Computed values

crystal & functional & result \\
\hline
Fm-3m SrS(100) on Fm-3m PbSe(100), fit 2 & r2SCAN+rVV10 with HSE06 band edges & VBO (SrS − PbSe) -1.36 eV; CBO (SrS − PbSe) 1.75 eV \\
tetragonal BaCu2O2 (112)/β-SiB3 (010) junction & r2SCAN+rVV10 with HSE06 band edges & VBO (BaCu2O2 − SiB3) -0.519 eV; CBO (BaCu2O2 − SiB3) -0.124 eV \\